Computed values

cubic MgGa₅O₈ in F4̄3m
functional: r²SCAN
lattice constant a: 8.416 Å
ρ_calc: 5.582 g/cm3
mean nearest-neighbour (NN) spacing: 1.990 Å
average distance from Ga to its 4 nearest neighbors: 2.000 Å

4H-SiC in P6₃mc, +0.8% strain applied along the [112̄0] axis
functional: r²SCAN
lattice constant a: 3.079 Å
unit-cell edge length c: 10.07 Å
ρ_calc: 3.206 g/cm3
mean nearest-neighbour (NN) spacing: 1.885 Å
shortest Si–X distance (X in the first shell): 1.883 Å
distance from Si to its farthest first-shell neighbor: 1.895 Å
experimental value: unstrained SiC (4-layer polytype, P63mc): density = 3.2 g/cm³ (ceramic, sintered, mixed 4H/6H, powder with 1.69 wt% O); unstrained SiC (4H, P63mc): a = 3.08 Å (may contain about 1 at% Al, X-ray diffraction)